1. Al2Sc4CN (P-3m1, No. 164), on the lattice of Sc4Ga2CN: DFT-PBEsol nearest-neighbor distance averaged over all atoms 2.408 Å, Al-site bond length averaged over the 12 nearest neighbours 3.114 Å
2. NbCr (Pm-3m, No. 221), on the lattice of TiNb: DFT-r2SCAN nearest-neighbor distance averaged over all atoms 2.824 Å, Cr-site bond length averaged over the 8 nearest neighbours 2.824 Å